Simulation summary

Calculations on Cl substituting for C (ClC) (2-fold site) in magnesium sesquicarbide [P21/c, No. 14] (substitution level 1/18) with SevenNet-l3i5 (machine-learned potential) yield a substitution energy of 3.84 eV. Calculations on a neutral Au self-interstitial (Au_i) in Au2Ni3Sn2 [R-3m, No. 166] (28-atom supercell) with DFT (PBEsol) yield a density of states within about 0.4 eV of the Fermi level of 0.462 states/eV per atom. Calculations on CaMgAl4 [F-43m] with DFT (r2SCAN) yield a lattice constant a of 7.820 Å. Calculations on the (100) surface of SrAu3Si2 [C2/m] (21.9 Å film) with DFT (r2SCAN) yield a surface energy of 0.88 J/m². With PET-OMAD-S (machine-learned potential), we obtain for In3GaAl8As12 [Cm] a bulk modulus of 63 GPa. With hybrid DFT (HSE06), we obtain for K substituting for Sr in SrGd2O4 [Fd-3m] (1 in 4) a calculated widest gap near the Fermi level of 4.676 eV, a calculated gap between filled and empty levels of 0.000 eV, a net spin moment of the cell of 55 μB and a largest spin moment on one atom of 6.840 μB. With DFT (PBEsol), we obtain for Ag substituting for Cu (AgCu) in Mo6IrCu [Pm-3, No. 200] (substitution level 1/4) a density of states within about 0.4 eV of the Fermi level of 0.974 states/eV per atom. With SevenNet-l3i5 (machine-learned potential), we obtain for As substituting for Ru (AsRu) in B2 TiRu [Pm-3m, No. 221] (substitution level 1/16) a substitution energy of 0.80 eV.